DFT results

Q: What does r²SCAN+rVV10 give for MoCl5 adsorbed on a full inhibitor layer of benzoic acid (bound by PhCOOH → C7H5O2* + ½ H2; 2.0 per nm²), less one molecule per cell, on bare Mo(110) (1.54 nm² cell) (remark: the adsorbed precursor has a lower state, perhaps behind a barrier)?
A: The shortest Mo–Mo distance between the molecule and the surface is 2.51 Å, the vertical position of the precursor's Mo atom relative to the topmost non-hydrogen atom of the unperturbed layer, positive above is -0.3 Å and the Bader charge of the adsorbate is -2.12 e.